Ba2BiSbO6 (R-3) was studied in GGA-PBEsol, where its energy of mixing from BaBiO3 and BaSbO3 in the R-3 structure equals -118.0 meV/atom.